## amorphous InGaZnO4 of low density (5.53 g/cm³), O atom (bonded to 1 In and 2 Zn at 1.85 to 2.03 Å), defect-free, quenched sample 4
r2SCAN results
remark: such values missed their lab check; a learned potential made the glass
¹⁷O quadrupolar coupling constant C_Q: 4.94 MHz
quadrupolar asymmetry parameter η_Q: 0.22